DFT results

amorphous SiO2 film surface with an areal OH density of 4.1/nm², MoO2Cl2 adsorbed on a full inhibitor layer of benzoic acid (bound by PhCOOH + OH* → C7H5O2* + H2O; 3.4 per nm²), less one molecule per cell,, 1.45 nm² supercell by transition-state theory on HSE06-D3(BJ)//r²SCAN+rVV10 (remark: not checked against measurements; one patch of a glass that a learned potential made; the slab has a lower form; with estimated vibrations) => Arrhenius E_des for intact molecular desorption at 400 °C 1.04 eV
bare W(110) surface, HfCl4 adsorbed on a full inhibitor layer of butanethiol (bound by BuSH → C4H9S* + ½ H2; 6.1 per nm²), 1.48 nm² supercell by optB88-vdW//r²SCAN+rVV10 (remark: not checked against measurements) => molecular E_ads, negative for exothermic adsorption -0.43 eV
bare Ru(0001) surface, tetrakis(dimethylamido)hafnium adsorbed on a full inhibitor layer of 1-octanethiol (bound by OctSH → C8H17S* + ½ H2; 5.7 per nm²), 1.57 nm² supercell by transition-state theory on optB88-vdW//r²SCAN+rVV10 (remark: not checked against measurements; with estimated vibrations) => log10 of the rate constant for non-dissociative desorption in s⁻¹ at 150 °C 12.0
clean (100)-oriented TiN surface, reaction [C4H9S]* + Mo(CO)6 → [C4H9S]Mo(CO)5* + CO at a full inhibitor layer of butanethiol (bound by BuSH → C4H9S* + ½ H2; 5.6 per nm²), 1.78 nm² supercell by optB88-vdW//r²SCAN+rVV10 (remark: not checked against measurements; from a constrained structure, not a true saddle; the reference layer relaxed to a lower form) => TS energy relative to separated reactants 4.79 eV
amorphous HfO2 film surface with an areal OH density of 6.7/nm², reaction [C6H6N]* + GaMe3 → Me* + [C6H6N]GaMe2 (GaMe3 = trimethylgallium) at a full inhibitor layer of aniline (bound by aniline + OH* → C6H6N* + H2O; 4.2 per nm²), 1.19 nm² supercell by ωB97M-V//r²SCAN+rVV10 (remark: not checked against measurements; one patch of a glass that a learned potential made) => final-state energy with products adsorbed, relative to reactants at infinite separation 0.86 eV, ΔE, separated reactants → separated products 0.76 eV
bare Cu(111), reaction [C2H5S]* + HfCl4 → Cl* + [C2H5S]HfCl3 at a full inhibitor layer of diethyl disulfide (bound by Et2S2 → 2 C2H5S*; 2.7 per nm²), 1.48 nm² cell, gas at 10 Pa by transition-state theory on optB88-vdW//r²SCAN+rVV10 (remark: not checked against measurements; from a constrained structure, not a true saddle; the products lie above the transition state; the separated products may be too high; the top may be a constrained point on the way into the layer; with estimated vibrations) => log10 of the net rate per site in s⁻¹ at 150 °C, ignoring competing reactions -2.8, log10 of the net rate per site in s⁻¹ at 250 °C, ignoring competing reactions -1.1, log10 of the net rate per site in s⁻¹ at 350 °C, ignoring competing reactions 0.0